Simulation summary

With hybrid DFT (HSE06), we obtain for an antimony dopant on a tin site next to a tin vacancy in rutile tin dioxide (charge -2, spin 1/2, about C1 symmetry, nucleus: Sn with 6 O at 2.06 to 2.07 Å, 3.56 Å from the atom with the most spin) (remark: not fully relaxed; the isotropic part lacks core polarization) a smallest-magnitude principal value of the ¹¹⁹Sn hyperfine tensor of 21.5 MHz, a ¹¹⁹Sn HFC tensor principal value (second largest in magnitude) of 23.5 MHz and a largest-magnitude ¹¹⁹Sn A-tensor principal component of 24.7 MHz.